Ga4PAs3 in P3m1, #156, pressure: 6 GPa by DFT (PBE) → harmonic mean of the directional hole effective masses 0.158 m_0
CdZnSe2 in P6_3mc, #186, biaxially strained by -1.5% in the (0001) plane by DFT (PBEsol) → harmonic mean of the directional hole effective masses 0.187 m_0, ΔE vs. the undeformed cell 3.881 meV per atom, average in-plane stress (tensile positive) -1.514 GPa
GaAl2N3 in P3m1, #156 by DFT (PBEsol) (remark: doubtful) → harmonic mean of the directional hole effective masses 0.568 m_0
KNaH2Te2 in Pm, #6 by DFT (PBE) → harmonic mean of the directional hole effective masses 0.648 m_0